Computed values

* FeInO$_{4}$ (space group I4$_{1}$md): OFR2 highest spin magnetic moment among all atomic sites 2.173 μB
* Sc$_{3}$TaCo$_{4}$ (space group P4/mmm), (001) in-plane biaxial strain of +1%: LDA average DOS within approximately ±0.2 eV of the Fermi level 0.948 states/eV per atom
* Rb2AuBi (space group Cmcm): HSE06 calculated E$_{gap}$ 1.49 eV
* Co2In (space group P63/mmc): PET-OMat-S (machine-learned potential) K$_{0}$ 132 GPa
* Nb$_{5}$WCo$_{4}$ (space group P4/mmm): PET-OMat-S (machine-learned potential) (remark: doubtful: it relaxed to a cell whose proportions differ from the given one's by over 8%) formation energy -0.01 eV per atom
* Y$_{2}$Pt$_{6}$Al (space group C2/m): MVS average DOS within approximately ±0.2 eV of the Fermi level 0.409 states/eV per atom
* TiVCr2N4 (space group Pmm2), at 4.5 GPa: PBEsol (remark: doubtful) RI at 589 nm 2.624, RI at 193 nm 2.252
* MnPt$_{3}$ (space group P6$_{3}$/mmc): r2SCAN polycrystalline transverse sound velocity 2.041 km/s, elastic Debye temperature θ$_{D}$ 276.6 K